Simulation summary

Within PBEsol, ordered K1.25Li0.75O [P-43m] is found to have a frequency of the highest optical mode at Γ in the computed cell of 396.0 cm⁻¹.

Within PBEsol, the cesium potassium platinum carbide CsKPtC2 [P3m1] is found to have a frequency of the highest optical mode at Γ in the computed cell of 1810 cm⁻¹.

Within r2SCAN, CdAg2GeTeSe3 [Cm] is found to have a frequency of the highest optical mode at Γ in the computed cell of 260.1 cm⁻¹ and an excess enthalpy over a mechanical mixture of I-42m Ag2CdGeTe4 and I-42m Ag2CdGeSe4 of 6.257 meV/atom.

Within r2SCAN, GaAlIn2NSb3 [Pmm2] is found to have a frequency of the highest optical mode at Γ in the computed cell of 496.7 cm⁻¹.

Ba2PbV6O18 [C222] was studied in HSE06, where its frequency of the highest optical mode at Γ in the computed cell equals 1033 cm⁻¹.

Within HSE06, the barium strontium vanadium oxide Ba2SrV2O8 [R-3m] is found to have a frequency of the highest optical mode at Γ in the computed cell of 927.5 cm⁻¹.

zinc-blende beryllium oxide was studied in r2SCAN, where its frequency of the highest optical mode at Γ in the computed cell equals 925.5 cm⁻¹.

Within r2SCAN, the indium gallium aluminum antimonide InGaAlSb3 [Cc] is found to have a frequency of the highest optical mode at Γ in the computed cell of 311.4 cm⁻¹.

Within LDA, ordered AlP0.75Sb0.25 [Pmm2] is found to have a frequency of the highest optical mode at Γ in the computed cell of 434.6 cm⁻¹.

Within HSE06, CdCu2SiSTe2Se [Cm] is found to have a frequency of the highest optical mode at Γ in the computed cell of 455.0 cm⁻¹ and an excess enthalpy over a mechanical mixture of Cm Cu2CdSiSTe3 and Cm Cu2CdSiSSe3 of 16.72 meV/atom.

Rb2SeCl4I2 [I4/mmm] was studied in r2SCAN, where its frequency of the highest optical mode at Γ in the computed cell equals 262.1 cm⁻¹.

Within PET-MAD-S 1.6 (machine-learned potential), the calcium palladium arsenide CaPd2As4 [I4/mmm] is found to have a frequency of the highest optical mode at Γ in the computed cell of 267.9 cm⁻¹.

the cesium tantalum fluoride CsTaF3 [Pm-3m] was studied in GAM (remark: doubtful: the cells may be in different spin or electronic states, so their differences needn't come from the stated change), where its frequency of the highest optical mode at Γ in the computed cell equals 329.6 cm⁻¹.

Mg2SnO4 (magnesium orthostannate) [Pbam] was studied in PBEsol, where its frequency of the highest optical mode at Γ in the computed cell equals 675.4 cm⁻¹.

Within MACE-MPA-0 (machine-learned potential), La4AlGa3 [Cm] is found to have a frequency of the highest optical mode at Γ in the computed cell of 213.1 cm⁻¹.

Within r2SCAN, the cesium lithium lanthanum iodide CsLi2LaI6 [R3] is found to have a frequency of the highest optical mode at Γ in the computed cell of 197.5 cm⁻¹.